First-principles data

NiPd [P-3m1], uniaxially strained by -0.75% along [1-100]; DFT-PBE; cell volume per atom: 13 A^3/atom
Si [C2/m]; DFT-r2SCAN; computed energy gap: 0.4 eV; vs experiment: Si (crystalline, Fd-3m): band gap = 1.1 eV
CuFeZr2O6 [R3]; rigid-ion Morse (force field); cell volume per atom: 11 A^3/atom
Mn2AuIn [P4/mmm]; DFT-PBE; magnetic moment: 0.0 Bohr magnetons per atom
Ni3GeSi [Cmcm]; PET-OMat-S (machine-learned potential); incompressibility: 161 GPa
TiCu [R-3m]; DFT-PBEsol; DOS within ~0.2 eV of EF: 1.100 states/eV per atom; C11: 159.1 GPa; C12: 112.6 GPa; C13: 87.74 GPa; C33: 259.3 GPa; C44: 38.85 GPa
Hg [P6/mmm], uniaxially strained by +1.6% along [0001]; DFT-r2SCAN; average transverse strain: -0.342 %
TiSnS2Se2, sheet; DFT-PBE; workfunction: 5.9 eV
CdPbO2, 2D form, under an in-plane biaxial strain of +2%; DFT-PBE; directionally averaged hole effective mass (harmonic mean): 0.552 m0
CdGa2O4 [Cc]; DFT-PBE; electron band mass: 0.19 m0
HfNbO4 [P-4m2], uniaxially strained by -1.2% along [110]; DFT-PBE; DOS within ~0.2 eV of EF: 0.662 states/eV per atom; strain energy: 1.814 meV atom⁻¹; uniaxial stress σ (positive in tension): -4.225 GPa
AlSb [Immm]; DFT-PBE; mass density: 5.315 g/cc; mean nearest-neighbour distance: 2.859 Å; unit-cell parameter a: 3.293 Å; cell parameter along the b axis: 4.936 Å; cell parameter along the c axis: 5.718 Å; smallest separation between any aluminum atom and another atom: 2.859 Å; vs experiment: AlSb (sphalerite, F-43m): density = 4.218 g/cm³